crystal  symmetry  system  experiment  method  remark  result
Ti$_2$Ni$_3$CuAl$_2$  P3m1, No. 156  substitutional silver on the nickel site (next to 3 Al, 1 Cu, 3 Ni and 4 Ti), 1 in 12  -  r2SCAN  -  N(E) within ~0.4 eV of E$_F$ 0.521 states/eV per atom
MgY$_4$Rh$_5$  P4/mmm, No. 123  neutral vacant yttrium site (14-fold site), 40-atom cell, from the pure elements  -  SevenNet-l3i5 (machine-learned potential)  -  formation energy 3.52 eV
ilmenite ZnSnO$_3$  -  substitutional vanadium on the zinc site, 25% V  -  LDA  doubtful: the moment doesn't fit the electron count, so bands are partly filled on this k-mesh  total spin moment m$_s$ of the cell 2.71 μB; largest local spin magnetic moment μ$_{spin}$ 2.187 μB
Y$_4$N$_3$  I4/mmm, No. 139  (100) facet, 12.2 Å film  -  r2SCAN  -  N(E) within ~0.2 eV of E$_F$ 0.322 states/eV per atom
SnGe11  Pmm2  neutral Ge vacancy (site 3 of 7), 24-atom cell  -  optB88-vdW  -  N(E) within ~0.4 eV of E$_F$ 0.210 states/eV per atom
ordered Zr$_{0.75}$Ti$_{0.25}$Sb$_{0.5}$As$_{0.5}$  P3m1, No. 156  substitutional tantalum on the zirconium site (site 2 of 3), 1 in 12  -  r2SCAN+SOC  -  N(E) within ~0.4 eV of E$_F$ 0.360 states/eV per atom
Mg$_4$IrRhSn$_2$  P$\bar{6}$m2, No. 187  substitutional nickel on the rhodium site, 1 in 4  -  r2SCAN+rVV10  doubtful  substitution energy 0.72 eV
Au4Pd3  Immm  -  -  r2SCAN  -  N(E) within ~0.4 eV of E$_F$ 0.597 states/eV per atom; polycrystalline shear modulus in the Voigt-Reuss-Hill approximation 40.93 GPa; Young's modulus (Voigt–Reuss–Hill average) 113.5 GPa; VRH Poisson's ratio 0.387; longitudinal wave speed c$_L$ in a polycrystal 3.718 km s⁻¹; aggregate shear-wave velocity V$_S$ 1.596 km s⁻¹
MgSnSb2  I-42d  -  -  r2SCAN  -  volume 34.8 Å³/atom
LaZnSi  I4$_1$md, No. 109  neutral hydrogen in an interstitial position, 30-atom cell, from the pure elements  -  r2SCAN  -  formation energy -0.79 eV
Sr$_5$CaHfO$_8$  Immm, No. 71  -  -  PBEsol  doubtful  directionally averaged hole effective mass (harmonic mean) 1.220 m_0
Mg$_3$N$_2$  P6$_3$/mmc, No. 194  (10$\bar{1}$0) facet, 6.0 Å film  -  TASK  -  electron affinity (EA) 1.32 eV
MgGeAs2  I-42d  Cu substituting for Ge, 1 in 10  -  PBEsol  -  substitution energy 1.97 eV
Na$_3$Sr$_3$Sb$_2$Bi  P$\bar{6}$2m, No. 189  (10$\bar{1}$0) facet, 14.2 Å film  -  MS1  -  electron affinity (EA) 2.12 eV
Sr$_2$AuAl  R3m, No. 160  -  -  HSE06  doubtful: it includes the strain energy of another functional's geometry  ΔE$_f$ -0.46 eV per atom
Y$_6$NiBr$_{10}$  P$\bar{1}$, No. 2  (001) facet, 8.3 Å film  -  HISS  -  electron affinity (EA) 2.95 eV
Ni  R-3m  (0001) surface, 12.0 Å film  -  PBEsol+DMFT  -  largest paramagnetic-state d-shell local moment at long times 0.550 μB; largest instantaneous d-shell moment m$_{inst}$ 1.045 μB; quasiparticle mass enhancement 1/Z 2.724
Y$_2$AgSe  Cmcm, No. 63  -  -  optPBE-vdW  -  N(E) within ~0.2 eV of E$_F$ 0.552 states/eV per atom
V$_2$MoOs  Fm$\bar{3}$m, No. 225  -  -  r2SCAN  -  volume 13.9 Å³/atom
ScMoB$_2$  Amm2, No. 38  neutral vacant boron site (8-fold site), 28-atom cell  -  r2SCAN+SOC  -  N(E) within ~0.4 eV of E$_F$ 0.446 states/eV per atom
Mg$_5$Pt$_3$  P$\bar{1}$, No. 2  neutral vacant platinum site (8-fold site), 32-atom cell, Pt-rich  -  SOGGA  doubtful: it includes the strain energy of another functional's geometry  formation energy 1.52 eV
Y$_5$RhAu$_4$  P4/mmm, No. 123  -  -  r2SCAN+SOC  -  N(E) within ~0.2 eV of E$_F$ 0.551 states/eV per atom
Ga2Al3O8  C2/m  -  -  HSEsol  -  N(E) within ~0.4 eV of E$_F$ 0.282 states/eV per atom
Mg$_2$CuAl  P6$_3$/mmc, No. 194  -  -  HSE06  -  calculated band gap 0.00 eV
Bi$_4$V$_2$O$_{11}$  P$\bar{1}$, No. 2  neutral vacant oxygen site (site 4 of 6), 34-atom cell  -  r2SCAN+D3(BJ)  -  calculated largest spacing between adjacent energy levels near the Fermi level 1.979 eV; calculated ε(lowest unoccupied) − ε(highest occupied) 1.979 eV
TiNbGaC  P6$_3$mc, No. 186  neutral native gallium interstitial, 32-atom cell, from the pure elements  -  vdW-DF2  doubtful: it includes the strain energy of another functional's geometry  formation energy 2.89 eV
LaZnAl  C2/m, No. 12  (110) facet, 7.9 Å film  -  HSE06  doubtful: it includes the strain energy of another functional's geometry  surface formation energy 1.43 J/m²
HfSnS$_2$Se$_2$  C2/m, No. 12  substitutional chlorine on the sulfur site (next to 3 Sn), 1 in 8  -  r2SCAN+D3(BJ)  -  unit-cell edge length a 25.22 angstrom; lattice constant b 3.740 angstrom; c-axis lattice parameter 6.446 angstrom; average nearest-neighbor distance at the 3-coordinate dopant site 2.765 angstrom; volumetric strain based on volume per atom 0.812 %
Bi2Sb2Se3Te3  -  I substituting for Se (3-fold site) in a sheet, 1 in 6  -  PBEsol+D3  -  calculated largest spacing between adjacent energy levels near the Fermi level 0.435 eV; calculated ε(lowest unoccupied) − ε(highest occupied) 0.000 eV
alpha-UOF$_4$  -  substitutional sulfur on the fluorine site (site 3 of 3), 1 in 24  -  r2SCAN  -  total spin moment m$_s$ of the cell 1 μB; largest local spin magnetic moment μ$_{spin}$ 0.714 μB
SnZnS$_2$  Cm, No. 8  free-standing 2D crystal, 1 layer  -  r2SCAN+D3(BJ)  -  conduction-band effective mass 0.35 m_0
MgGa  Cmcm, No. 63  -  MgGa (I41/a): formation enthalpy -26 kJ/mol (referred to solid Mg and solid Ga)  PBEsol  -  ΔE$_f$ -0.15 eV per atom